Relaxed structures from a DFT study of Au on Si's site next to N on Si's site in Si (Fd-3m)

They can include metastable forms and reference structures, such as a clean host or a free molecule. Learned potentials proposed many of the starting structures, and made any amorphous part.

A periodic cell (AuNSi254, charge +1, net moment 1 μB), relaxed in HSE06:
256
Lattice="-10.8781 10.8781 10.8781 10.8781 -10.8781 10.8781 10.8781 10.8781 -10.8781" pbc="T T T"
Si 9.515 9.518 -9.517
Si 9.521 6.794 -6.789
Si 6.812 9.512 -6.785
Si 12.232 9.519 -6.799
Si 9.503 12.244 -6.806
Si 10.885 5.445 -5.422
Si 8.181 8.156 -5.413
Si 13.595 8.158 -5.438
Si 5.441 10.875 -5.44
Si 10.86 10.875 -5.449
Si 9.521 4.081 -4.074
Si 6.803 6.782 -4.087
Si 12.247 6.812 -4.054
Si 4.083 9.51 -4.084
Si 6.798 12.241 -4.085
Si 14.956 4.129 -4.025
Si 9.555 9.515 -4.036
Si 10.886 2.73 -2.712
Si 16.318 2.725 -2.716
Si 8.166 5.442 -2.715
Si 5.44 8.146 -2.728
Si 2.726 10.872 -2.721
Si 8.157 10.878 -2.721
Si 5.44 13.605 -2.729
Si 2.726 16.316 -2.712
Si 13.608 5.52 -2.639
Si 10.945 8.169 -2.644
Si 4.075 1.36 -1.36
Si 9.523 1.363 -1.36
Si 14.958 1.362 -1.357
Si 6.801 4.08 -1.362
Si 4.078 6.779 -1.378
Si 9.528 6.805 -1.351
Si 1.368 9.514 -1.359
Si 6.798 9.514 -1.364
Si 4.083 12.242 -1.366
Si 9.512 12.235 -1.359
Si 1.373 14.959 -1.354
Si 12.245 4.097 -1.347
Si 5.441 0.003 0
Si 21.751 0.002 0.001
Si 2.71 2.723 -0.001
Si 8.166 2.726 -0.001
Si 13.6 2.723 0.003
Si 5.437 5.436 -0.004
Si 10.895 5.461 0.008
Si 2.725 8.148 -0.006
Si 8.157 8.16 0.001
Si 0.015 10.878 0.003
Si 5.439 10.881 -0.003
Si 10.868 10.874 0.001
Si 2.726 13.595 0.005
Si 0.012 16.324 -0.002
Si 4.081 -1.357 1.361
Si 1.338 1.376 1.361
Si 6.804 1.362 1.357
Si 12.24 1.357 1.356
Si 17.673 1.361 1.357
Si 4.076 4.077 1.356
Si 9.529 4.091 1.361
Si 14.948 4.087 1.368
Si 1.362 6.797 1.358
Si 6.794 6.8 1.355
Si 12.245 6.816 1.399
Si -1.341 9.522 1.369
Si 4.079 9.522 1.357
Si 9.516 9.511 1.369
Si 1.369 12.238 1.369
Si 6.798 12.24 1.365
Si -1.339 14.968 1.367
Si 4.083 14.958 1.365
Si 1.366 17.681 1.364
Si 16.321 -2.724 2.727
Si 2.706 0.005 2.715
Si 8.159 -0.006 2.715
Si 13.6 -0.002 2.717
Si 19.03 -0.002 2.717
Si -0.034 2.747 2.714
Si 5.435 2.715 2.715
Si 10.877 2.713 2.714
Si 16.314 2.723 2.715
Si 2.718 5.435 2.719
Si 8.15 5.436 2.714
Si 13.574 5.422 2.741
Si 10.848 8.136 2.744
Si 0.008 8.154 2.725
Si 5.438 8.162 2.715
Si 2.726 10.884 2.733
Si 8.157 10.876 2.721
Si 0.005 13.595 2.728
Si 5.44 13.605 2.732
Si -2.721 16.308 2.72
Si 2.721 16.316 2.724
Si -0.004 19.032 2.721
Si -2.696 10.854 2.752
Si 4.08 -4.077 4.083
Si 6.797 -1.363 4.074
Si 12.242 -1.368 4.075
Si 4.07 1.36 4.073
Si 9.52 1.354 4.069
Si 14.962 1.357 4.075
Si 1.345 4.084 4.076
Si 6.792 4.079 4.07
Si 12.225 4.06 4.092
Si -1.384 6.811 4.07
Si 4.076 6.804 4.072
Si 9.493 6.783 4.095
Si 14.918 6.817 4.067
Si 1.364 9.519 4.086
Si 6.794 9.52 4.081
Si 12.242 9.478 4.072
Si -1.342 12.238 4.103
Si 4.079 12.256 4.101
Si 1.363 14.963 4.093
Si 8.154 -2.716 5.444
Si 13.598 -2.73 5.436
Si 5.436 0.001 5.429
Si 10.886 0.004 5.432
Si -2.729 2.73 5.43
Si 2.709 2.717 5.435
Si 8.168 2.728 5.419
Si 13.604 2.714 5.438
Si -0.018 5.445 5.432
Si 5.44 5.447 5.427
Si 10.872 5.433 5.445
Si -2.795 8.169 5.37
Si 2.72 8.155 5.444
Si 8.148 8.159 5.446
Si -5.441 10.873 5.445
Si 5.438 10.88 5.444
Si -2.717 13.591 5.445
Si 5.436 -5.419 5.462
Si 13.572 8.137 5.465
Si 0.01 10.874 5.454
Si 2.725 13.627 5.473
Si 9.518 -6.796 6.799
Si 6.797 -4.05 6.83
Si 12.236 -4.091 6.794
Si 9.529 -1.363 6.79
Si 4.071 -1.348 6.793
Si 1.331 1.361 6.782
Si 6.802 1.375 6.765
Si 12.251 1.354 6.795
Si -1.369 4.083 6.794
Si 4.069 4.094 6.777
Si 9.517 4.075 6.8
Si 14.956 4.092 6.786
Si -4.09 6.806 6.787
Si 1.348 6.796 6.795
Si 6.792 6.799 6.802
Si 12.222 6.784 6.822
Si -1.404 9.516 6.76
Si 4.078 9.518 6.803
Si 9.525 9.515 6.791
Si -4.081 12.235 6.802
Si 1.366 12.245 6.813
Si 6.801 12.241 6.799
Si 13.598 -5.469 8.131
Si 2.681 -0.015 8.14
Si 8.187 0.058 8.135
Si 5.457 2.741 8.123
Si 10.904 2.73 8.147
Si -2.727 5.444 8.15
Si -0.028 8.157 8.135
Si 8.152 -5.431 8.166
Si 5.41 -2.667 8.208
Si 10.877 -2.718 8.162
Si -0.012 2.716 8.155
Si 2.714 5.432 8.159
Si 8.161 5.442 8.156
Si -5.441 8.162 8.158
Si 5.435 8.156 8.163
Si 10.872 8.159 8.168
Si -2.719 10.878 8.158
Si 2.72 10.877 8.165
Si 8.163 10.878 8.154
Si -5.44 13.594 8.156
Si 4.047 1.387 9.394
Si 9.519 -9.516 9.515
Si 6.795 -6.795 9.522
Si 12.227 -6.796 9.512
Si 9.501 -4.062 9.521
Si 6.873 -1.317 9.479
Si 9.562 1.376 9.511
Si -4.079 4.081 9.516
Si 1.364 4.056 9.514
Si 6.801 4.085 9.512
Si -6.794 6.801 9.522
Si -1.359 6.788 9.513
Si 4.073 6.795 9.519
Si 9.515 6.799 9.524
Si -9.52 9.52 9.522
Si -4.077 9.517 9.518
Si 1.344 9.513 9.505
Si 6.801 9.516 9.516
Si 1.454 -1.353 9.647
Si 4.081 -3.966 9.661
Si 8.196 2.738 10.85
Si 8.155 -8.154 10.877
Si 5.436 -5.436 10.882
Si 10.864 -5.428 10.881
Si 8.134 -2.687 10.911
Au 5.413 0.047 10.888
Si -2.72 2.718 10.879
Si 2.736 2.673 10.878
Si -5.436 5.437 10.88
Si 0.006 5.422 10.878
Si 5.44 5.435 10.876
Si -8.155 8.162 10.879
Si -2.716 8.15 10.877
Si 2.71 8.155 10.874
Si 8.155 8.156 10.882
Si 0 10.875 10.876
Si 5.44 10.876 10.877
Si 2.861 -2.563 11.212
Si 9.466 -6.751 12.239
Si 6.66 -3.968 12.236
Si 1.46 1.221 12.23
Si 6.934 1.362 12.245
Si -1.318 4.029 12.242
Si 4.091 4.052 12.22
Si -4.063 6.781 12.241
Si 1.363 6.784 12.236
Si 6.797 6.794 12.242
Si -1.357 9.511 12.235
Si 4.08 9.512 12.236
N 3.788 -1.641 12.526
Si 5.105 -2.562 13.451
Si 2.857 -0.336 13.455
Si 8.079 -5.36 13.586
Si 0.072 2.638 13.585
Si 5.434 2.654 13.556
Si -2.694 5.411 13.599
Si 2.727 5.415 13.589
Si -5.434 8.149 13.595
Si 0.001 8.149 13.598
Si 6.785 -6.781 14.948
Si 6.67 -1.354 14.859
Si 4.085 1.216 14.851
Si 1.371 4.05 14.945
Si 6.802 4.042 14.936
Si -1.349 1.351 14.953
Si -4.074 4.088 14.973
Si -1.356 6.789 14.961
Si 4.081 6.783 14.951
Si 2.731 2.637 16.24
Si 5.43 -5.416 16.297
Si 0.014 -0.008 16.302
Si -2.712 2.718 16.316
Si 0.007 5.422 16.31
Si 5.439 5.412 16.3
Si 4.076 4.026 17.631
Si 4.069 -1.367 17.676
Si 1.364 1.35 17.663
Si 2.717 -0.002 19.036
Si 0.002 2.717 19.027

A periodic cell (AuNSi254), relaxed in r2SCAN:
256
Lattice="-10.8885 10.8885 10.8885 10.8885 -10.8885 10.8885 10.8885 10.8885 -10.8885" pbc="T T T"
Si 9.536 9.532 -9.528
Si 10.898 8.171 -8.167
Si 8.174 10.89 -8.163
Si 9.545 6.818 -6.798
Si 6.829 9.531 -6.785
Si 5.45 5.453 -5.446
Si 10.894 5.454 -5.431
Si 8.203 8.175 -5.411
Si 5.463 10.892 -5.429
Si 4.081 4.101 -4.083
Si 9.525 4.085 -4.083
Si 14.975 4.092 -4.073
Si 6.819 6.811 -4.076
Si 12.261 6.814 -4.061
Si 4.092 9.533 -4.076
Si 6.832 12.253 -4.063
Si 9.585 9.528 -4.027
Si 10.888 2.729 -2.722
Si 2.72 5.457 -2.719
Si 8.184 5.455 -2.713
Si 13.618 5.457 -2.701
Si 5.457 8.172 -2.716
Si 2.725 10.892 -2.718
Si 8.208 10.893 -2.685
Si 5.45 13.633 -2.743
Si 2.719 16.302 -2.703
Si 10.975 8.183 -2.632
Si 1.364 4.08 -1.366
Si 6.811 4.086 -1.37
Si 12.254 4.09 -1.355
Si 17.707 4.06 -1.375
Si 4.089 6.812 -1.357
Si 1.362 9.534 -1.354
Si 4.09 12.262 -1.37
Si 4.081 17.693 -1.375
Si 9.557 6.816 -1.343
Si 6.825 9.529 -1.349
Si 1.355 14.948 -1.345
Si 16.325 0.001 0.008
Si 2.727 2.723 -0.006
Si 8.187 2.744 -0.006
Si 13.612 2.72 -0.001
Si 0.006 5.439 -0.002
Si 5.451 5.447 -0.003
Si 16.352 5.415 -0.02
Si 10.965 5.508 0.016
Si 2.724 8.17 0.005
Si 8.195 8.178 0.017
Si -0.006 10.886 0.009
Si 5.452 10.894 -0.003
Si 2.723 13.599 0.01
Si 2.717 19.045 -0.006
Si 14.965 -1.358 1.367
Si 1.36 1.367 1.358
Si 6.814 1.373 1.353
Si 12.242 1.36 1.354
Si 17.697 1.358 1.363
Si 4.086 4.084 1.359
Si 9.566 4.117 1.358
Si 14.977 4.079 1.356
Si 1.362 6.805 1.362
Si 6.818 6.804 1.363
Si 12.368 6.899 1.38
Si 4.089 9.529 1.365
Si 9.568 9.527 1.394
Si 1.359 12.245 1.37
Si 6.815 12.248 1.363
Si 4.085 14.973 1.358
Si 1.349 17.678 1.357
Si 5.439 -2.718 2.72
Si 10.886 -2.711 2.716
Si 16.346 -2.71 2.731
Si 2.718 0.001 2.72
Si 8.162 0.003 2.719
Si 13.604 0.002 2.728
Si -0.005 2.728 2.722
Si 5.434 2.71 2.721
Si 10.886 2.72 2.722
Si 16.334 2.719 2.721
Si 2.723 5.443 2.723
Si 8.145 5.412 2.725
Si 13.61 5.431 2.722
Si 10.868 8.101 2.748
Si -0.006 8.166 2.719
Si 5.449 8.156 2.727
Si 2.724 10.889 2.726
Si 8.178 10.887 2.727
Si -0.005 13.611 2.727
Si 5.449 13.612 2.717
Si 2.722 16.332 2.721
Si -2.704 16.353 2.721
Si 4.082 -4.083 4.082
Si 9.521 -4.065 4.08
Si 14.979 -4.069 4.084
Si 1.366 -1.359 4.087
Si 6.798 -1.355 4.082
Si 12.242 -1.356 4.09
Si -1.359 1.364 4.088
Si 4.074 1.356 4.085
Si 9.52 1.36 4.086
Si 14.979 1.36 4.09
Si 1.356 4.089 4.085
Si 6.788 4.058 4.089
Si 12.248 4.073 4.085
Si -1.384 6.813 4.071
Si 4.086 6.789 4.096
Si 9.5 6.753 4.085
Si 1.357 9.529 4.079
Si 6.813 9.519 4.083
Si -1.367 12.25 4.081
Si 4.086 12.256 4.084
Si -4.059 15.002 4.077
Si 1.36 14.977 4.088
Si 12.163 9.404 4.163
Si 8.161 -2.713 5.441
Si 13.616 -2.711 5.447
Si 5.435 -0.003 5.45
Si -2.722 2.73 5.445
Si 2.717 2.722 5.45
Si 13.611 2.72 5.447
Si -0.014 5.453 5.439
Si 8.166 8.149 5.446
Si -2.813 8.183 5.357
Si 2.722 8.17 5.435
Si -0.009 10.889 5.438
Si 5.45 10.887 5.436
Si -2.73 13.614 5.435
Si 2.722 13.617 5.449
Si 5.445 16.328 5.438
Si 10.877 -5.411 5.455
Si 2.726 -2.722 5.45
Si 0.006 0.001 5.453
Si 10.877 0.002 5.455
Si 8.153 2.708 5.456
Si 5.438 5.412 5.47
Si 10.879 5.419 5.453
Si 13.583 8.105 5.46
Si 10.864 10.851 5.467
Si -1.417 9.527 6.748
Si -4.138 12.247 6.743
Si 6.814 -4.094 6.792
Si 12.253 -4.065 6.811
Si 4.088 -1.369 6.817
Si 9.511 -1.36 6.821
Si 6.793 1.349 6.823
Si 1.364 1.361 6.812
Si 12.246 1.36 6.812
Si 4.081 4.04 6.848
Si -1.361 4.085 6.808
Si 9.519 4.065 6.813
Si 14.975 4.117 6.767
Si -4.102 6.816 6.775
Si 1.353 6.817 6.789
Si 6.801 6.792 6.81
Si 12.247 6.756 6.83
Si 4.084 9.532 6.796
Si 9.501 9.517 6.831
Si 6.81 12.244 6.8
Si 1.356 12.252 6.803
Si -2.732 5.455 8.149
Si -5.462 8.179 8.136
Si -0.033 8.175 8.13
Si -2.76 10.893 8.124
Si 8.172 -5.452 8.16
Si 5.459 -2.745 8.157
Si 10.891 -2.713 8.171
Si 2.726 0.002 8.174
Si 8.14 -0.009 8.193
Si 5.432 2.649 8.241
Si 0.009 2.725 8.175
Si 10.877 2.708 8.179
Si 8.159 5.427 8.174
Si 2.723 5.463 8.15
Si 10.886 8.149 8.165
Si 5.445 8.173 8.158
Si 2.719 10.89 8.159
Si 8.151 10.884 8.181
Si -5.451 13.611 8.15
Si 5.446 13.601 8.158
Si 4.111 -4.078 9.549
Si 9.541 -4.094 9.518
Si 9.51 1.349 9.539
Si -4.074 4.086 9.521
Si 1.368 4.111 9.506
Si 6.794 4.066 9.539
Si -1.368 6.81 9.514
Si 4.081 6.822 9.516
Si 9.523 6.792 9.531
Si -4.096 9.529 9.507
Si 1.34 9.531 9.503
Si 6.795 9.529 9.538
Si 12.249 9.519 9.519
Si -6.807 12.247 9.517
Si 4.081 12.246 9.525
Si -1.382 12.253 9.5
Si 6.781 -1.389 9.552
Si 4.076 1.244 9.636
Si -1.299 1.358 9.582
Si 1.505 -1.349 9.654
Si 8.175 -8.176 10.886
Si 8.176 -2.745 10.873
Si 8.092 2.649 10.9
Si -2.706 2.722 10.895
Si 2.756 2.771 10.861
Si -5.441 5.447 10.881
Si 10.863 5.412 10.894
Si 0.002 5.453 10.883
Si 5.457 5.477 10.876
Si -2.729 8.172 10.875
Si 2.713 8.178 10.876
Si 8.174 8.173 10.887
Si -10.88 10.887 10.882
Si -5.442 10.894 10.88
Si -0.015 10.892 10.87
Si 0.109 0.009 10.988
Si 3.05 -2.581 11.053
Si 5.28 -0.325 11.053
N 4.391 -1.677 11.942
Si 9.517 -6.797 12.246
Si 6.783 -4.077 12.221
Si 9.516 -1.369 12.245
Si 4.102 4.131 12.232
Si -4.087 6.812 12.243
Si 1.36 6.819 12.243
Si -6.81 9.529 12.243
Si -1.368 9.533 12.24
Si 6.697 1.244 12.257
Si 1.449 1.51 12.289
Si 9.484 4.04 12.252
Si -1.361 4.1 12.252
Si 6.817 6.822 12.251
Si 5.28 -2.581 13.282
Si 8.145 -5.432 13.603
Si 8.159 0.003 13.607
Si 0.002 2.755 13.642
Si 5.477 2.775 13.577
Si -2.726 5.456 13.612
Si 2.726 5.465 13.607
Au 2.571 0.009 13.767
Si 6.679 -1.349 14.828
Si 4.063 -3.989 14.852
Si 4.047 1.515 14.881
Si 6.799 -6.798 14.967
Si -1.348 1.35 14.982
Si -4.079 4.081 14.969
Si 1.348 4.137 14.985
Si 5.345 0.011 16.222
Si 5.428 -5.38 16.255
Si -2.714 2.719 16.328
Si 2.693 2.756 16.33
Si 4.05 -1.36 17.65
Si 1.352 1.35 17.678
Si -1.356 4.083 17.688
Si 2.717 -0.001 19.042
Si 0.005 2.718 19.046
Si -1.355 1.356 20.411

A periodic cell (AuNSi254), relaxed in HSE06:
256
Lattice="-10.8781 10.8781 10.8781 10.8781 -10.8781 10.8781 10.8781 10.8781 -10.8781" pbc="T T T"
Si 9.527 9.521 -9.518
Si 10.887 8.161 -8.158
Si 8.166 10.877 -8.154
Si 9.535 6.81 -6.79
Si 14.955 6.797 -6.799
Si 6.823 9.52 -6.776
Si 5.444 5.447 -5.44
Si 10.882 5.447 -5.424
Si 8.195 8.166 -5.404
Si 5.459 10.881 -5.422
Si 9.514 4.079 -4.079
Si 14.959 4.086 -4.069
Si 6.812 6.803 -4.071
Si 12.249 6.805 -4.055
Si 4.089 9.523 -4.071
Si 6.828 12.239 -4.056
Si 9.577 9.517 -4.02
Si 10.876 2.725 -2.719
Si 8.176 5.449 -2.709
Si 13.604 5.449 -2.698
Si 2.717 5.451 -2.715
Si 5.452 8.163 -2.712
Si 2.723 10.88 -2.714
Si 8.204 10.882 -2.677
Si 5.445 13.618 -2.74
Si 2.716 16.283 -2.699
Si 10.966 8.174 -2.626
Si 1.363 4.075 -1.364
Si 6.804 4.08 -1.37
Si 12.241 4.084 -1.354
Si 17.691 4.053 -1.374
Si 4.085 6.805 -1.355
Si 1.361 9.523 -1.351
Si 4.087 12.249 -1.368
Si 4.077 17.675 -1.374
Si 9.548 6.808 -1.34
Si 6.819 9.519 -1.346
Si 1.354 14.931 -1.343
Si 16.308 -0.001 0.009
Si 2.724 2.718 -0.005
Si 8.179 2.74 -0.006
Si 13.597 2.715 -0.001
Si 19.045 2.707 -0.001
Si 0.006 5.431 -0.001
Si 5.446 5.44 -0.003
Si 16.337 5.406 -0.02
Si 10.956 5.502 0.017
Si 2.721 8.161 0.006
Si 8.189 8.17 0.018
Si -0.006 10.874 0.009
Si 5.447 10.882 -0.002
Si 2.72 13.584 0.011
Si 2.714 19.024 -0.005
Si 14.95 -1.358 1.367
Si 1.358 1.364 1.357
Si 6.807 1.371 1.352
Si 12.229 1.356 1.352
Si 17.679 1.354 1.363
Si 4.082 4.079 1.358
Si 9.557 4.111 1.356
Si 14.962 4.073 1.355
Si 1.36 6.797 1.361
Si 6.812 6.797 1.362
Si 12.358 6.891 1.38
Si 4.085 9.518 1.365
Si 9.561 9.516 1.395
Si 1.357 12.231 1.369
Si 6.809 12.234 1.362
Si 4.081 14.958 1.356
Si 1.346 17.659 1.356
Si 5.433 -2.717 2.717
Si 10.874 -2.709 2.714
Si 16.33 -2.708 2.729
Si 2.714 -0.001 2.718
Si 8.153 0.002 2.716
Si 13.591 0.002 2.726
Si -0.005 2.724 2.72
Si 5.427 2.705 2.718
Si 10.875 2.715 2.719
Si 16.318 2.715 2.719
Si 2.72 5.436 2.721
Si 8.136 5.403 2.722
Si 13.596 5.423 2.72
Si 5.444 8.146 2.725
Si 10.854 8.088 2.747
Si -0.007 8.156 2.717
Si 2.721 10.877 2.724
Si 8.17 10.874 2.725
Si -0.006 13.596 2.725
Si 5.443 13.597 2.715
Si -2.703 16.336 2.719
Si 2.718 16.314 2.719
Si 9.511 -4.061 4.076
Si 14.964 -4.066 4.081
Si 1.364 -1.36 4.084
Si 6.79 -1.355 4.078
Si 12.23 -1.355 4.087
Si -1.358 1.361 4.086
Si 4.069 1.353 4.082
Si 9.51 1.357 4.082
Si 14.965 1.356 4.088
Si 1.354 4.083 4.082
Si 6.78 4.052 4.085
Si 12.235 4.067 4.082
Si 9.488 6.742 4.082
Si -1.384 6.805 4.068
Si 4.082 6.78 4.093
Si 1.355 9.517 4.075
Si 6.806 9.508 4.08
Si -1.367 12.237 4.077
Si 4.081 12.242 4.08
Si -4.056 14.987 4.073
Si 1.357 14.961 4.085
Si 12.143 9.383 4.167
Si 2.722 -2.721 5.446
Si 8.153 -2.711 5.436
Si 13.603 -2.709 5.442
Si 0.006 -0.001 5.449
Si 5.429 -0.005 5.445
Si -2.72 2.725 5.441
Si 2.714 2.718 5.445
Si 13.598 2.715 5.442
Si -0.015 5.446 5.435
Si 10.868 5.411 5.448
Si 8.157 8.138 5.442
Si -2.813 8.174 5.351
Si 2.719 8.16 5.431
Si -0.01 10.877 5.433
Si 5.443 10.875 5.431
Si -2.73 13.599 5.43
Si 2.718 13.602 5.444
Si 5.439 16.31 5.433
Si 10.865 -5.404 5.452
Si 10.866 0 5.451
Si 8.145 2.704 5.451
Si 5.432 5.404 5.466
Si 13.568 8.092 5.458
Si 10.85 10.836 5.465
Si -1.419 9.516 6.74
Si -4.141 12.232 6.731
Si 14.954 -6.783 6.799
Si 6.808 -4.093 6.784
Si 12.241 -4.061 6.806
Si 4.083 -1.37 6.811
Si 9.502 -1.36 6.815
Si 6.786 1.345 6.816
Si 1.362 1.358 6.807
Si 12.235 1.357 6.806
Si 4.076 4.033 6.844
Si -1.36 4.079 6.804
Si 9.509 4.059 6.808
Si 14.961 4.112 6.76
Si 12.234 6.744 6.826
Si -4.099 6.808 6.769
Si 1.351 6.808 6.783
Si 6.793 6.783 6.804
Si 4.078 9.521 6.79
Si 9.489 9.504 6.827
Si 1.353 12.239 6.796
Si 6.802 12.23 6.794
Si 5.455 -2.746 8.148
Si -2.73 5.449 8.141
Si 2.72 5.456 8.143
Si -5.458 8.171 8.127
Si -0.036 8.166 8.122
Si -2.762 10.882 8.113
Si -5.447 13.596 8.142
Si 8.164 -5.448 8.153
Si 10.881 -2.711 8.164
Si 2.723 0 8.167
Si 8.132 -0.011 8.185
Si 5.427 2.644 8.235
Si 0.009 2.721 8.169
Si 10.866 2.704 8.172
Si 8.15 5.42 8.166
Si 10.875 8.139 8.159
Si 5.439 8.164 8.151
Si 2.715 10.877 8.151
Si 8.141 10.872 8.175
Si 5.44 13.585 8.15
Si 4.109 -4.077 9.54
Si 9.533 -4.093 9.509
Si 6.775 -1.392 9.542
Si 9.501 1.345 9.531
Si -4.07 4.08 9.513
Si 1.366 4.106 9.498
Si 6.787 4.06 9.53
Si -1.368 6.802 9.505
Si 4.076 6.815 9.507
Si 9.513 6.783 9.523
Si -4.094 9.518 9.497
Si 1.337 9.52 9.494
Si 6.787 9.518 9.53
Si 12.237 9.508 9.51
Si -6.802 12.234 9.507
Si -1.384 12.238 9.489
Si 4.076 12.233 9.516
Si 1.507 -1.349 9.648
Si 4.073 1.238 9.629
Si -1.292 1.354 9.58
Si 2.759 2.772 10.849
Si 8.169 -2.746 10.862
Si 8.083 2.644 10.89
Si -2.703 2.718 10.886
Si -5.436 5.44 10.87
Si 0.001 5.446 10.873
Si 10.851 5.404 10.884
Si 5.452 5.473 10.864
Si -2.728 8.163 10.864
Si 2.709 8.17 10.865
Si 8.166 8.165 10.877
Si -10.87 10.875 10.873
Si -5.437 10.882 10.87
Si -0.017 10.881 10.858
Si 3.052 -2.581 11.043
Si 5.275 -0.333 11.042
Si 0.118 0.009 10.988
N 4.386 -1.677 11.931
Si 9.508 -6.793 12.235
Si 6.778 -4.077 12.208
Si 9.506 -1.37 12.233
Si 6.689 1.239 12.244
Si 9.474 4.033 12.24
Si -1.36 4.094 12.241
Si 4.099 4.131 12.219
Si -4.084 6.804 12.232
Si 1.357 6.812 12.231
Si 6.81 6.816 12.24
Si -6.804 9.518 12.231
Si -1.368 9.523 12.228
Si 1.455 1.52 12.287
Si 5.275 -2.582 13.264
Si 8.137 -5.429 13.59
Si 8.15 0 13.593
Si -0.001 2.756 13.635
Si 5.473 2.776 13.558
Si -2.724 5.45 13.6
Si 2.722 5.461 13.595
Au 2.565 -0.001 13.757
Si 4.058 -3.987 14.837
Si 6.669 -1.349 14.81
Si 4.034 1.525 14.86
Si 6.793 -6.794 14.954
Si -1.347 1.346 14.97
Si -4.076 4.075 14.954
Si 1.344 4.136 14.973
Si 5.422 -5.375 16.239
Si 5.329 0.01 16.198
Si -2.713 2.715 16.313
Si 2.684 2.756 16.318
Si 4.043 -1.361 17.632
Si 1.348 1.346 17.662
Si -1.355 4.078 17.672
Si 2.714 -0.003 19.023
Si 0.004 2.714 19.029
Si -1.355 1.352 20.392
